First-principles data

Mn2Li11Cl15 [Immm] by r²SCAN+U+rVV10 -> D_calc 2.35 g/cm³
NaAg4F5 [I4/m] by r2SCAN meta-GGA -> D_calc 6.66 g/cm³, energy relative to competing phases 7 meV per atom, cohesive energy E_c 3.21 eV per atom
VMg3O4 [Cmmm] by r²SCAN+U -> D_calc 4.10 g/cm³, energy relative to competing phases 5 meV per atom
SnGaSr [P6_3/mmc] by DFT (PBE) -> D_calc 5.26 g/cm³, energy relative to competing phases -13 meV per atom, cohesive energy E_c 3.02 eV per atom, DOS at the Fermi level 0.18 per eV per atom